Within r2SCAN+rVV10, RbSc(SO4)2 [C2/m] is found to have a net magnetic moment μ of 0.00 Bohr magnetons per atom.